| Crystal | Symmetry | Method | Calculated electronic band gap [eV] |
|---|---|---|---|
| NaYPaS₄ | Imma, No. 74 | HSE06 | 1.75 |